[ωB97M-V//r²SCAN+rVV10] amorphous Si3N4 film surface with NH2 and NH site densities of 4.3 and 4.3 nm⁻², respectively, reaction N-H* + Hf(NMe2)4 → N-Hf(NMe2)3* + HNMe2 (Hf(NMe2)4 = tetrakis(dimethylamido)hafnium) at a full inhibitor layer of benzotriazole (bound by benzotriazole + NH2* → C6H4N3* + NH3; 3.4 per nm²), less one molecule per cell,, lateral cell area: 1.16 nm² (remark: not checked against measurements; its edge-sharing tetrahedra may be unusually reactive; one patch of a glass that a learned potential made; the slab has a lower form): ETS − E(separated reactants) = 0.21 eV, activation barrier from the adsorbed state = 1.46 eV, inhibitor-induced shift in transition-state energy (inhibited minus uninhibited surface, each at its best site) = 1.20 eV, reaction energy before product desorption, relative to the separated reactants = -0.01 eV, ΔE_rxn (separated reactants → separated products) = -0.45 eV